{"compound": "Sc2CuAl3", "space_group": "Cm", "method": "HSE06", "compression modulus [GPa]": 88}
{"compound": "tetragonal Sc2GaAlN4", "space_group": "I-4", "method": "PBEsol", "compression modulus [GPa]": 167}
{"compound": "orthorhombic MgRuO4", "space_group": "Pnc2", "method": "SevenNet-0 (machine-learned potential)", "compression modulus [GPa]": 105}
{"compound": "orthorhombic AgYGaSn", "space_group": "Pmmm", "method": "MACE-MPA-0 (machine-learned potential)", "compression modulus [GPa]": 65}
{"compound": "orthorhombic SrPb4Se5", "space_group": "Immm", "method": "PBEsol", "compression modulus [GPa]": 52}
{"compound": "hexagonal Sc2AuZnSi2", "space_group": "P-6m2", "method": "r2SCAN", "compression modulus [GPa]": 102}
{"compound": "cubic Zr3Ga", "space_group": "Pm-3n", "method": "PET-OMAD-S (machine-learned potential)", "compression modulus [GPa]": 97}
{"compound": "trigonal HfTaNb", "space_group": "P3m1", "method": "PBEsol", "compression modulus [GPa]": 159}
{"compound": "trigonal YPd2As2", "space_group": "P-3m1", "method": "PBEsol", "compression modulus [GPa]": 112}
{"compound": "cubic CaAl2O4", "space_group": "Fd-3m", "method": "SevenNet-l3i5+D3(BJ) (machine-learned potential)", "compression modulus [GPa]": 160}
{"compound": "tetragonal Ca2La4Pd5Pt", "space_group": "I4/mmm", "method": "PET-OMat-S (machine-learned potential)", "compression modulus [GPa]": 59}
{"compound": "tetragonal RbKCa2As2", "space_group": "P4mm", "method": "PBEsol", "compression modulus [GPa]": 23}